DFT results

BaSnTeO6 in P-6c2 | DFT (PBEsol) | direction-averaged hole mass m_h (harmonic mean): 1.927 m₀ | shear modulus (VRH average): 37.09 GPa | Young's modulus (Voigt–Reuss–Hill average): 97.85 GPa | elastic modulus C11: 187.9 GPa | elastic modulus C12: 102.3 GPa
tetragonal RbHCl2 in I4/mcm | DFT-LDA (remark: doubtful) | direction-averaged hole mass m_h (harmonic mean): 1.502 m₀
tetragonal Fr2CaCl4 in I4/mmm | DFT (PBEsol) (remark: doubtful) | direction-averaged hole mass m_h (harmonic mean): 2.392 m₀
orthorhombic Rb2NbSeI2Br3 in Fmm2 | HSE06 hybrid DFT (remark: doubtful) | direction-averaged hole mass m_h (harmonic mean): 1.210 m₀